Simulation summary

According to harmonic transition-state theory on rev-vdW-DF2, the decomposition step of surface-bound cyclic C(CHCH)CH(O)CHCHCH to cyclic C(CHC)CH(O)CHCHCH plus adsorbed H on Rh(100) (remark: this method missed its lab check on barriers) has a log10 of the rate constant of the forward reaction in s⁻¹ at 200 °C of 8.3, a log10 of the rate constant of the forward reaction in s⁻¹ at 300 °C of 9.2, a log10 of the rate constant of the forward reaction in s⁻¹ at 400 °C of 9.8 and a log10(k$_{rev}$/s⁻¹) at 300 °C, per site at unit coverages of 7.7.
According to harmonic transition-state theory on optB88-vdW//rev-vdW-DF2, the reaction N2H4* + Cl* → NH2NH* + HCl* on Mo(110) precovered with 5.3 Cl per nm² (1.12 nm² cell) (remark: the same calculation in rev-vdW-DF2 missed its lab check on clean surfaces' barriers; the layer rearranges into a higher form than its reference, and a lower one may exist) has a log10 of the forward rate coefficient in s⁻¹ per surface site at 200 °C, for unit coverages of the reactants of 0.1, a log10 of the forward rate coefficient in s⁻¹ per surface site at 300 °C, for unit coverages of the reactants of 2.5 and a log10 of the forward rate coefficient in s⁻¹ per surface site at 400 °C, for unit coverages of the reactants of 4.2.